Computed values

- reduced-density amorphous InGaZnO4 (ρ = 5.53 g cm⁻³), In atom (bonded to 5 O; 3.64 Å from the defect) at interstitial H (charge +1; as a hydroxyl; nearest metals Ga at 2.3 Å, Zn at 2.6 Å, Zn at 2.9 Å, Zn at 3.6 Å and Zn at 3.6 Å): r2SCAN (remark: such values missed their lab check, which had only other elements; a learned potential made the glass; includes a lasting rearrangement of the glass) nuclear quadrupole interaction constant C_Q(¹¹⁵In) 175 MHz, quadrupolar asymmetry 0.53